Simulation summary

hafnium in P6$_{3}$/mmc, brittle cleavage parallel to the (0001) crystallographic plane, cleaved between atomic layers spaced 2.52 Å apart by r2SCAN → dangling-bond density of the as-cut surface 34.0 per nm², elastic stiffness C′_33 (x′_3 along the plane normal) 206 GPa
scandium in P6$_{3}$/mmc, brittle cleavage parallel to the (01$\bar{1}$2) crystallographic plane, cleaved between atomic layers spaced 1.29 Å apart by r2SCAN (remark: a lower, probably false magnetic state was set aside) → dangling-bond density of the as-cut surface 38.7 per nm², elastic stiffness C′_33 (x′_3 along the plane normal) 87 GPa